Calculated properties

r2SCANh predicts that rhombohedral Ni₃S₂ in R32 has a spin moment of Ni of 0.00 μB.